Simulation summary

reaction Ir(CH2CHCH2)(CO)3(g) + HCHO(g) → Ir(s) + CH2CCH2(g) + 4 CO(g) + 3/2 H2(g)
functional: CCSD(T) with measured sublimation enthalpies
reaction enthalpy at 298 K: 2.52 eV

reaction 2 MoOCl4(g) + 2 SiH4(g) → MoSi2(s) + MoO2Cl2(g) + 3 Cl2(g) + 4 H2(g)
functional: ωB97M-V with measured sublimation enthalpies and rev-vdW-DF2's formation energy of the solid
remark: this method missed its lab check
reaction enthalpy at 298 K: 2.76 eV

the reaction 5 Ti(CH3)2Cp2(g) + 13 SiCl4(g) + 36 H2(g) → Ti5Si3(s) + 10 cyclo[CH(SiH3)CHCHCHCH](g) + 5 C2H4(g) + 52 HCl(g)
functional: CCSD(T) with measured sublimation enthalpies and rev-vdW-DF2's formation energy of the solid
reaction enthalpy at 298 K: 48.07 eV

reaction 9 Cu(P(CH3)3)Cp(g) + 15/2 [AlH(CH3)2]2(g) → Cu9Al4(s) + 3 Al(CH3)2Cp(g) + 8 Al(CH3)3(g) + 6 CpH(g) + 9 P(CH3)3(g) + 9/2 H2(g)
functional: CCSD(T) with measured sublimation enthalpies and rev-vdW-DF2's formation energy of the solid
reaction enthalpy at 298 K: 3.53 eV

reaction Ru(CH3)Cp(CO)2(g) + 2 HCHO(g) → Ru(s) + 3 C2H2(g) + 4 CO(g) + 3 H2(g)
functional: ωB97M-V with measured sublimation enthalpies
remark: this method missed its lab check
reaction enthalpy at 298 K: 6.77 eV

reaction 1/3 [CuCl]3(g) + 1/4 Si2H6(g) → Cu(s) + 1/2 SiCl2(g) + 3/4 H2(g)
functional: CCSD(T) with measured sublimation enthalpies
reaction enthalpy at 298 K: 0.05 eV

reaction 2 Ti(N(CH3)2)2Cl2(g) + 2 SiH4(g) → TiSi2(s) + TiCl4(g) + 4 CH3NCH2(g) + 6 H2(g)
functional: ωB97M-V with measured sublimation enthalpies and rev-vdW-DF2's formation energy of the solid
remark: this method missed its lab check
reaction enthalpy at 298 K: 4.36 eV

the reaction W(C6H6)2(g) + 18 CH3CH2OH(g) → W(s) + 18 CH3CHO(g) + 12 CH4(g)
functional: ωB97M-V with measured sublimation enthalpies
remark: this method missed its lab check
reaction enthalpy at 298 K: -0.84 eV

reaction Ni(iPr-dad)2(g) + 12 NH3(g) → Ni(s) + 16 HCN(g) + 26 H2(g), iPr-dad: 1,4-diisopropyl-1,4-diazabutadiene
functional: ωB97M(2) with measured sublimation enthalpies
remark: the same calculation in ωB97M-V missed its lab check
reaction enthalpy at 298 K: 28.48 eV

reaction MoO2F2(g) + 1/3 CH3CH(CH3)OH(g) → Mo(s) + CO2(g) + 1/3 H2O(g) + 2 HF(g)
functional: ωB97M-V with measured sublimation enthalpies
remark: this method missed its lab check
reaction enthalpy at 298 K: -0.04 eV

reaction 3/2 Al(C2H5)3(g) + IrCl(CO)3(g) → IrAl(s) + 1/2 Al(C2H5)Cl2(g) + 2 C2H4(g) + 2 C2H6(g) + 3 CO(g)
functional: CCSD(T) with measured sublimation enthalpies and rev-vdW-DF2's formation energy of the solid
reaction enthalpy at 298 K: -1.53 eV

the reaction Rh(hfac)(CO)2(g) + 3/8 Al(CH3)3(g) → Rh(s) + 3/8 Al(hfac)(CH3)2(g) + 1/2 Hhfac(g) + 3/8 CH2CF2(g) + 9/4 CO(g), Hhfac: hexafluoroacetylacetone (enol), hfac: hexafluoroacetylacetonate
functional: ωB97M(2) with measured sublimation enthalpies
remark: the same calculation in ωB97M-V missed its lab check
reaction enthalpy at 298 K: 0.44 eV

reaction Pt(MeCp)(CH3)3(g) + 9 NH3(g) → Pt(s) + 9 HCN(g) + 17 H2(g)
functional: ωB97M(2) with measured sublimation enthalpies
remark: the same calculation in ωB97M-V missed its lab check
reaction enthalpy at 298 K: 15.29 eV

reaction TaH3Cp2(g) + 2 SiH3CH3(g) → TaSi2(s) + 2 CpH(g) + 2/3 CH3CCH(g) + 31/6 H2(g)
functional: CCSD(T) with measured sublimation enthalpies and rev-vdW-DF2's formation energy of the solid
reaction enthalpy at 298 K: 1.72 eV

reaction 2 Ni(CO)4(g) + 3/2 [Al(CH3)3]2(g) → Ni2Al3(s) + 9/2 C2H6(g) + 8 CO(g)
functional: CCSD(T) with measured sublimation enthalpies and rev-vdW-DF2's formation energy of the solid
reaction enthalpy at 298 K: -0.30 eV

reaction 2 Ni(iPr-dad)2(g) + 1/2 Si2Cl6(g) → Ni2Si(s) + 4 CH3CN(g) + 6 C2H4(g) + 4 C2H2(g) + 4 HCN(g) + 13/2 H2(g) + 3 HCl(g), iPr-dad: 1,4-diisopropyl-1,4-diazabutadiene
functional: ωB97M-V with measured sublimation enthalpies and rev-vdW-DF2's formation energy of the solid
remark: this method missed its lab check
reaction enthalpy at 298 K: 22.29 eV